Computed values

With r²SCAN, we obtain for YScF6 (Pmn2_1, No. 31) an average volume per atom of 11.4 Å3/atom.